- Hf5Si3 in P63/mcm, Li substituting for Si, 1 in 12: MACE-MPA-0 (machine-learned potential) substitution energy 3.0 eV
- Ti2MoGe6 in C222, Hf_Ti center, site fraction 1/8: GGA-PBEsol substitution energy 0.1 eV
- GeBi4Te7 in P-3m1, Si_Te center (site 2 of 4), site fraction 1/21: rMS-RPBEl (remark: doubtful: it includes the strain energy of another functional's geometry) substitution energy 2.5 eV
- CaBi2TiO6 in R3, Sn substituting for Bi (3-fold site), 1 in 6: GGA-PBEsol substitution energy 0.5 eV
- Pd3NiSe6 in R3, Br_Se center (site 1 of 2), site fraction 1/24: GGA-PBEsol substitution energy 0.1 eV
- stannite-type Cu2HgSiTe4, Sn_Cu center, site fraction 1/8: LDA (remark: doubtful: it includes the strain energy of another functional's geometry) substitution energy 1.8 eV
- LaZnC in C2/m, Ni_Zn center, site fraction 1/8: optB88-vdW (remark: doubtful: it includes the strain energy of another functional's geometry) substitution energy 0.4 eV
- Co20Al3B6 in Fm-3m, Br_B center, site fraction 1/6: SevenNet-0 (machine-learned potential) substitution energy 5.2 eV
- simple hexagonal graphite (carbon), B_C center, site fraction 1/36: r²SCAN (remark: doubtful: it includes the strain energy of another functional's geometry) substitution energy 1.2 eV
- lithium bromide in P42/mnm, Se_Br center, site fraction 1/16: HSE (remark: doubtful: it includes the strain energy of another functional's geometry) substitution energy 2.7 eV
- chalcopyrite cadmium tin arsenide, In_Sn center, site fraction 1/8: LDA (remark: doubtful) substitution energy 0.3 eV
- CrTiZrN3 in I4mm, O_N center (next to 4 Cr, 1 Ti and 1 Zr), site fraction 1/15: GGA-PBEsol substitution energy -1.5 eV
- NiAs-type scandium monotelluride in P63/mmc, Sn_Sc center, site fraction 1/24: r²SCAN substitution energy 3.1 eV
- Nb6PtAl in Pm-3, Si substituting for Al, 1 in 4: GGA-PBEsol substitution energy -0.7 eV
- LaScRhSi2 in I-4m2, Al_Si center, site fraction 1/10: GGA-PBEsol substitution energy 1.1 eV
- Pt5Pd3 in R-3m, Ni_Pd center, site fraction 1/12: HSE (remark: doubtful: it includes the strain energy of another functional's geometry) substitution energy -2.4 eV